Task: estimate the r2SCAN+rVV10 result for an orthorhombic MgInSnAs3(010) slab in Imm2, orthorhombic.
Answer: surface energy 0.77 J/m^2